an O vacancy near the interface of amorphous SiO2 on amorphous InGaZnO4 (model 2) (1.8 Å into the amorphous SiO2 from interface 1, total charge 0, reaction: Si-Si + HF → Si-F + H-Si) was studied in HISS (remark: one path at one site in one model; may include a change elsewhere in the stack; the reactants have a lower arrangement; not checked against measurements), where its forward barrier height equals 1.11 eV and its ΔE = E_final − E_initial equals -3.14 eV. an O dangling bond (backed by one Si) near the interface of SiO2 on Si(001) (3.8 Å into the amorphous SiO2 from interface 1, total charge 0, reaction: O-H + H′2 → O-H′ + HH′) was studied in HISS (remark: one path at one site in one model; the reactants have a lower arrangement; the same calculation in HSE06 missed its lab check), where its forward barrier height equals 3.01 eV and its ΔE = E_final − E_initial equals -0.07 eV. the •Ge≡O3 defect near the GeO2/Ge(111) interface (5.9 Å into the amorphous GeO2 from interface 2, total charge 0, reaction: Ge• + H2 → Ge-H + H) was studied in RPBE (remark: one path at one site in one model; not checked against measurements), where its forward barrier height equals 1.42 eV, its reverse barrier equals 0.03 eV and its ΔE = E_final − E_initial equals 1.38 eV. Within DFT (r2SCAN), an N dangling bond (backed by three Ga) near the interface of Si3N4 on the polar faces of GaN (0.8 Å into the GaN from interface 2, the N face, (000-1), of GaN against Si3N4, total charge 0, reaction: N-H → bare N + H on a nearby anion) (remark: one path at one site in one model; not checked against measurements) is found to have a forward barrier height of 0.73 eV, a reverse barrier of 0.62 eV and a ΔE = E_final − E_initial of 0.11 eV. a Si dangling bond (backed by two N and one O) near the interface of Si4O5N2 on Si(001) (1.9 Å into the amorphous Si4O5N2 from interface 1, total charge 0, reaction: Si-H → bare Si + H on a nearby anion) was studied in HISS (remark: one path at one site in one model; not checked against measurements), where its forward barrier height equals 3.71 eV, its reverse barrier equals 0.76 eV and its ΔE = E_final − E_initial equals 2.96 eV. the Ge_2Si≡Ge• defect near the interface of SiO2 on unstrained Si0.25Ge0.75(001) (0.5 Å into the Si0.25Ge0.75 from interface 2, total charge 0, reaction: Ge• + H2 → Ge-H + H) was studied in HISS (remark: one path at one site in one model; the released atom ends up bonded, not free; more than one step, with one saddle converged; the same calculation in HSE06 missed its lab check), where its forward barrier height equals 1.35 eV. a threefold-coordinated Si atom bonded to two Ge and one Si close to the interface between a HfO2/SiO2 bilayer and Si0.75Ge0.25(001) epitaxially strained to Si (0.6 Å into the Si0.75Ge0.25 from interface 4, the lower (001) face of Si0.75Ge0.25 against SiO2, total charge 0, reaction: Si• + H2O → Si-OH + H) was studied in hybrid DFT (HSE06) (remark: one path at one site in one model; the released atom ends up bonded, not free; may include a change elsewhere in the stack; not checked against measurements), where its forward barrier height equals 1.25 eV, its reverse barrier equals 1.29 eV and its ΔE = E_final − E_initial equals -0.04 eV. Within RPBE, ordinary Zn–O bond in the vicinity of the interface of amorphous HfO2 on amorphous InGa3Zn2O8 (0.3 Å into the amorphous HfO2 from interface 1, total charge 0, reaction: Zn-O + H2O → Zn-OH + H-O) (remark: one path at one site in one model; not checked against measurements) is found to have a forward barrier height of 1.04 eV, a reverse barrier of 0.86 eV and a ΔE = E_final − E_initial of 0.18 eV. oxygen vacancy near the a-HfO2/a-Al2O3 interface (5.0 Å into the amorphous Al2O3 from interface 1, total charge +1, reaction: H in the O vacancy → the vacancy + H on a nearby anion) was studied in HISS (remark: one path at one site in one model; not checked against measurements), where its forward barrier height equals 3.13 eV. a Ga dangling bond (backed by three N) near the interface of SiO2 on the polar faces of GaN (0.7 Å into the GaN from interface 1, the Ga face, (0001), of GaN against SiO2, total charge 0, reaction: Ga• + NH3 → Ga-NH2 + H) was studied in DFT (r2SCAN) (remark: one path at one site in one model; the released atom ends up bonded, not free; not checked against measurements), where its forward barrier height equals 1.28 eV, its reverse barrier equals 0.06 eV and its ΔE = E_final − E_initial equals 1.22 eV. Within HISS, V_O near the interface of m-HfO2 (001) over amorphous SiO2 (0.2 Å into the monoclinic HfO2 from interface 1, total charge +1, reaction: H in the O vacancy → the vacancy + H on a nearby anion) (remark: one path at one site in one model; a route with other bond changes is lower; an end point may not be fully relaxed; the path dips below its start; not checked against measurements) is found to have a forward barrier height of 2.41 eV. Within HISS, oxygen vacancy near the a-HfO2/a-In3GaZn2O8 interface (5.1 Å into the amorphous HfO2 from interface 1, total charge +1, reaction: H in the O vacancy → the vacancy + H on a nearby anion) (remark: one path at one site in one model; may include a change elsewhere in the stack; not checked against measurements) is found to have a forward barrier height of 2.86 eV. Within hybrid DFT (HSE06), oxygen vacancy near the a-HfO2/a-In2O3 interface (6.5 Å into the amorphous In2O3 from interface 1, total charge +1, reaction: H in the O vacancy → the vacancy + H on a nearby anion) (remark: one path at one site in one model; not checked against measurements) is found to have a forward barrier height of 1.81 eV, a reverse barrier of 1.44 eV and a ΔE = E_final − E_initial of 0.38 eV. a Si dangling bond (backed by three Si) near the interface of HfO2 on Si(001) (0.7 Å into the Si from interface 2, the lower (001) face of Si against HfO2, total charge 0, reaction: Si-H → bare Si + H in a nearby bond) was studied in hybrid DFT (HSE06) (remark: one path at one site in one model; this method missed its lab check), where its forward barrier height equals 1.89 eV. Within RPBE, a regular near-interface C-C bond in SiO2/polar-face 4H-SiC (model 4) (1.1 Å into the 4H-SiC from interface 1, the Si face, (0001), of 4H-SiC against SiO2, total charge 0, reaction: C-C + NH3 → C-NH2 + H-C) (remark: one path at one site in one model; not checked against measurements) is found to have a forward barrier height of 3.15 eV, a reverse barrier of 1.68 eV and a ΔE = E_final − E_initial of 1.47 eV. Within HISS, a Ga dangling bond with two As and one O back-bond near the Al2O3/cation-terminated In0.5Ga0.5As(001) interface (0.5 Å into the In0.5Ga0.5As from interface 2, the lower cation-terminated (001) face of In0.5Ga0.5As against Al2O3, total charge 0, reaction: Ga• + HCl → Ga-Cl + H) (remark: one path at one site in one model; the dangling bond's spin starts on another atom; the released atom ends up bonded, not free; not checked against measurements) is found to have a forward barrier height of 0.16 eV. Within DFT (r2SCAN), a Si dangling bond (backed by two O and one Ge) near the interface of SiO2 on Ge(001) (1.1 Å into the amorphous SiO2 from interface 2, total charge 0, reaction: Si• + HF → Si-F + H) (remark: one path at one site in one model; the released atom ends up bonded, not free; not checked against measurements) is found to have a forward barrier height of 0.13 eV. V_O near the interface of orthorhombic Hf0.5Zr0.5O2 with its (100) face on amorphous SiO2 (0.3 Å into the orthorhombic Hf0.5Zr0.5O2 from interface 1, total charge 0, reaction: the O vacancy + H2 → 2 H on its cations) was studied in hybrid DFT (HSE06) (remark: one path at one site in one model; the bonds that change differ from those named; the reactants have a lower arrangement; not checked against measurements), where its forward barrier height equals 0.91 eV and its ΔE = E_final − E_initial equals -0.81 eV. Within hybrid DFT (HSE06), a Si dangling bond (backed by two Si and one O) near the interface of SiO2 on Si0.75Ge0.25(001) strained to Si (0.7 Å into the Si0.75Ge0.25 from interface 2, total charge 0, reaction: Si-H → bare Si + H on a nearby anion) (remark: one path at one site in one model; this method missed its lab check) is found to have a forward barrier height of 3.23 eV, a reverse barrier of 0.70 eV and a ΔE = E_final − E_initial of 2.53 eV. a regular Al-O bond near the interface of Al2O3 on GaN(0001) (1.6 Å into the amorphous Al2O3 from interface 1, the Ga face, (0001), of GaN against Al2O3, total charge 0, reaction: among the atoms of Al-O + HF, a step that breaks O-Al, Al-O and O-Al and forms Ga-O, O-Al, O-Al, O-Al, Al-O and Al-F) was studied in RPBE (remark: one path at one site in one model; a more direct path may be much lower; not checked against measurements), where its forward barrier height equals 0.90 eV and its reverse barrier equals 1.05 eV. an N vacancy near the interface of Si3N4 on Si(001) (0.3 Å into the amorphous Si3N4 from interface 1, total charge +1, reaction: among the atoms of the N vacancy + H2, a step that breaks H-H and forms Si-H, Si-N and Si-H) was studied in hybrid DFT (HSE06) (remark: one path at one site in one model; a more direct path may be much lower; not checked against measurements), where its forward barrier height equals 0.07 eV and its reverse barrier equals 2.32 eV. Within DFT (r2SCAN), a near-interface N-Ga3 dangling bond for Al2SiO5 on GaN(0001) (1.1 Å into the GaN from interface 2, the N face, (000-1), of GaN against Al2SiO5, total charge 0, reaction: among the atoms of N• + H2, a step that breaks N-H and forms N-H) (remark: one path at one site in one model; a more direct path may be much lower; not checked against measurements) is found to have a forward barrier height of 0.62 eV and a reverse barrier of 0.62 eV. oxygen vacancy near the Al2O3/Si(001) interface (0.2 Å into the amorphous Al2O3 from interface 1, the upper (001) face of Si against Al2O3, total charge 0, reaction: among the atoms of the O vacancy + H2, a step that breaks Si-Si, Al-O, O-Al, O-Al and H-H and forms Si-H, Si-H, Si-H and Al-H) was studied in r2SCAN+rVV10 (remark: one path at one site in one model; a more direct path may be much lower; not checked against measurements), where its forward barrier height equals 1.74 eV and its reverse barrier equals 1.19 eV. a regular Al-O bond near the interface of amorphous Al2O3 on bixbyite In2O3(001) (0.4 Å into the amorphous Al2O3 from interface 1, total charge 0, reaction: Al-O + H2O → Al-OH + H-O) was studied in DFT (r2SCAN) (remark: one path at one site in one model; the bonds that change differ from those named; not checked against measurements), where its forward barrier height equals 1.25 eV, its reverse barrier equals 0.94 eV and its ΔE = E_final − E_initial equals 0.31 eV. Within DFT (r2SCAN), an O vacancy near the interface of amorphous Al2O3 on amorphous InGaZn4O7 (6.7 Å into the amorphous InGaZn4O7 from interface 2, total charge 0, reaction: the O vacancy + H2 → 2 H on its cations) (remark: one path at one site in one model; not checked against measurements) is found to have a forward barrier height of 0.76 eV. Within RPBE, ordinary Ga–O bond in the vicinity of the interface of amorphous Al2O3 on amorphous InGaZnO4 (2.3 Å into the amorphous InGaZnO4 from interface 1, total charge 0, reaction: among the atoms of Ga-O + HF, a step that breaks Ga-O and O-H and forms O-H) (remark: one path at one site in one model; a more direct path may be much lower; not checked against measurements) is found to have a forward barrier height of 0.47 eV and a reverse barrier of 0.48 eV. trivalent Si center back-bonded to two Si atoms and one O atom near the interface of Si(001)/SiO2/HfO2 (0.5 Å into the Si from interface 4, the lower (001) face of Si against SiO2, total charge 0, reaction: Si-H → bare Si + H on a nearby anion) was studied in HISS (remark: one path at one site in one model; the same calculation in HSE06 missed its lab check), where its forward barrier height equals 2.93 eV. Within HISS, an O vacancy near the interface of amorphous Al2O3 on amorphous SiO2 (1.2 Å into the amorphous Al2O3 from interface 1, total charge +1, reaction: H in the O vacancy → the vacancy + H on a nearby anion) (remark: one path at one site in one model; an end point may not be fully relaxed; not checked against measurements) is found to have a forward barrier height of 2.59 eV, a reverse barrier of 0.91 eV and a ΔE = E_final − E_initial of 1.68 eV. Within r2SCAN+rVV10, a Ga DB backed by three As atoms near the GaAs(110)/HfO2 interface (1.0 Å into the GaAs from interface 2, the lower (110) face of GaAs against HfO2, total charge 0, reaction: Ga• + H2 → Ga-H + H) (remark: one path at one site in one model; the released atom ends up bonded, not free; not checked against measurements) is found to have a forward barrier height of 0.53 eV, a reverse barrier of 0.56 eV and a ΔE = E_final − E_initial of -0.03 eV. an O vacancy near the interface of Al2O3 on Al0.25Ga0.75N(0001) (0.8 Å into the amorphous Al2O3 from interface 1, the Ga face, (0001), of Al0.25Ga0.75N against Al2O3, total charge +2, reaction: H in the O vacancy + H on a nearby anion → the vacancy + H2) was studied in HISS (remark: one path at one site in one model; not checked against measurements), where its forward barrier height equals 1.27 eV, its reverse barrier equals 0.17 eV and its ΔE = E_final − E_initial equals 1.10 eV. oxygen vacancy near the a-ZrO2/a-SiO2 interface (1.2 Å into the amorphous ZrO2 from interface 1, total charge 0, reaction: the O vacancy + H2 → 2 H on its cations) was studied in DFT (r2SCAN) (remark: one path at one site in one model; the bonds that change differ from those named; the H2 is bound to the site; may include a change elsewhere in the stack; not checked against measurements), where its forward barrier height equals 0.07 eV, its reverse barrier equals 1.64 eV and its ΔE = E_final − E_initial equals -1.57 eV. Within RPBE, a regular Ga-O bond near the interface of amorphous HfO2 on amorphous InGaZn4O7 (2.1 Å into the amorphous InGaZn4O7 from interface 1, total charge 0, reaction: Ga-O + H2 → Ga-H + H-O) (remark: one path at one site in one model; not checked against measurements) is found to have a forward barrier height of 0.22 eV.